DFT results

wurtzite CdTe [P63mc], (11-20) surface, 4.7 Å film / PBE+D3(BJ) / ionization potential: 5.51 eV [expt.: CdTe (F-43m): ionisation energy = 5.72 eV]
monoclinic InGa3As3Sb [Cm] / MACE-MPA-0 (machine-learned potential) / lowest optical phonon at the zone centre (negative if imaginary): 47.36 cm⁻¹
alpha-trisilicon tetranitride, Al atom occupying a Si lattice site (site 1 of 2), 1 out of 12 / PW91 (remark: doubtful) / net spin moment of the cell: 0.450 μB / largest spin moment on one atom: 0.090 μB
orthorhombic CrNiTe2 [Imm2], (010) facet, 11.4-Å-thick slab / DFT (PBE) / surface energy: 0.65 J/m²
CdMg3SeS3 [Pmm2] / DFT (PBEsol) (remark: doubtful) / hole mass (harmonic mean over directions): 0.766 m_e
MgTiAgTl [F-43m], (110) surface, 12.0 Å film / DFT (PBE) / mean distance to the nearest neighbour: 2.863 Å / distance between the film's outermost nuclei: 10.58 Å / shortest distance between two atoms: 2.766 Å
trigonal NbNBr [P3m1] / SCAN / density of states within about 0.4 eV of the Fermi level: 0.443 states/eV per atom
TiSnS4 [Imma], (110) surface, 5.0 Å film / RPBE / ionization potential: 5.91 eV